formula & theory & remark & energy of Ni in the substitutional position above its ground-state configuration there [eV] & ΔE of the Ni interstitial or interstitialcy vs. the most stable Ni configuration there [eV] \\
\hline
Ni diffusion along the Σ5 (310)[001] symmetric tilt grain boundary in fcc Rh & GGA-PBEsol & the same calculation in r2SCAN missed its lab check & 0.00 & 0.43 \\